With r²SCAN+rVV10, we obtain for tetragonal (P42/nmc) HfO2 with Ba on 3.12% of the cation sites and compensating vacancies on 1.56% of the O sites (stress-free, one quasi-random Hf31BaO63 cell) (remark: the tetragonal cell is distorted, and is tetragonal only on average) a volume per cation site of 33.31 Å³.
Calculations on the point defect Ir_Ge in α-GeTe with DD-RSH-CAM (remark: a further charge may be stable; this method missed its lab check) yield a highest stable charge of 1 e and a lowest stable charge of -3 e.
With rev-vdW-DF2 on r²SCAN+rVV10 geometries, we obtain for the reaction Zr-O + HCl → Zr-Cl + H-O of one molecule with one Zr-O bond in ZrO2 (amorphous) (mean over 3 typical bonds) (remark: the same calculation in r2SCAN+rVV10 missed its lab check on reaction energies; a learned potential made the glass; the search is unsure in glasses with a metal; many such bonds gave no path; at some sites the attacked bond doesn't fully break; at some sites it includes a lasting rearrangement of the glass) a reaction energy (from the free gas and the empty glass, negative if favourable) of 1.20 eV.
Calculations on CNb2Sn MAX phase (space group P63/mmc, #194) with LAK (remark: not checked against measurements) yield a ballistic conductance per area (across the (0001) plane) of 0.448 ×10¹⁵ S/m², a ballistic conductance per area (across the (10-10) plane) of 0.710 ×10¹⁵ S/m², a ballistic conductance per area (across the (11-20) plane) of 0.696 ×10¹⁵ S/m², a ballistic conductance per area (across the (10-11) plane) of 0.704 ×10¹⁵ S/m² and a ballistic conductance per area (mean over all planes) of 0.638 ×10¹⁵ S/m².
Calculations on a single germanium solute atom on a substitutional site 4.6 Å below the (100) surface of molybdenum with rev-vdW-DF2 yield a height of Ge above the clean surface's top atoms of -4.59 Å, a displacement of Ge from the lattice site of 0.00 Å, a distance from Ge to the nearest Mo of 2.74 Å, a Bader charge of Ge of -0.46 e and a largest displacement of a host atom of 0.06 Å.
With DD-PBE0 on r²SCAN geometries, we obtain for an added Ir atom in a-SiO2 (mean over cells' lowest sites) (remark: not checked against measurements; a learned potential made the glass) a transition level above valence band (+1/0) of 5.31 eV and a transition level above valence band (0/-1) of 7.50 eV.
Calculations on the gas-phase dissociative ionization e⁻ + BCpCl2 → BCl2⁺ + Cp + 2 e⁻ with CCSD(T)//ωB97X-D3(BJ) (remark: not checked against measurements) yield a thermochemical threshold energy at 0 K of 11.03 eV.
Calculations on an O atom (neighbours Zn at 1.99 Å (which has 5 O), In at 2.00 Å (5 O), In at 2.05 Å (5 O)) in amorphous indium gallium zinc oxide with an atomic ratio of In:Ga:Zn = 10:1:1 (defect-free, quenched sample 2) with r2SCAN (remark: not checked against measurements; a learned potential made the glass) yield an initial-state O 1s binding-energy shift (relative to its element's mean in the defect-free film) of -0.29 eV.
With RPBE//rev-vdW-DF2, we obtain for atomic Cl adsorbed on Al-terminated θ-CuAl2(001) precovered with 4.1 CH3 per nm² (1.46 nm² cell) (remark: the same calculation in rev-vdW-DF2 missed its lab check on clean surfaces; the surface itself rearranges) an adsorption energy (negative if bound) of -3.55 eV and a change in adsorption energy from the clean surface (positive if weaker) of 0.03 eV.
With rev-vdW-DF2, we obtain for Ru(PhEt)(chd) adsorbed on Ru(0001) precovered with 7.5 NH per nm² (1.59 nm² cell, PhEt: ethylbenzene, chd: 1,3-cyclohexadiene) a longest C-C bond length within the adsorbate of 1.53 Å and a longest Ru-C bond length within the adsorbate of 2.26 Å.
With r²SCAN+rVV10, we obtain for the band of the bend of OH bonded to Hf (one mode per cell) at the reacting site before the step O-H* + HfBr4 → O-HfBr3* + HBr on hydroxylated monoclinic HfO2(-111), with 2.3 terminal OH and 2.3 bridging OH per nm² (1.3 nm² cell) (remark: such values missed their lab check in r2SCAN+rVV10) a harmonic wavenumber of 690 cm-1.
With ωB97X-D3(BJ), we obtain for the gas-phase ligand exchange SiHCl3 + Al(N(CH3)2)3 → SiHCl2N(CH3)2 + Al(N(CH3)2)2Cl a Si-Cl distance (reacting bond in the first reactant) of 2.03 Å, a Si-Cl Mayer bond order (reacting bond in the first reactant) of 1.22, a Hirshfeld charge on the Si in the first reactant of 0.35 e, a Al-N distance (reacting bond in the second reactant) of 1.78 Å, a Al-N Mayer bond order (reacting bond in the second reactant) of 1.11 and a Hirshfeld charge on the Al in the second reactant of 0.58 e.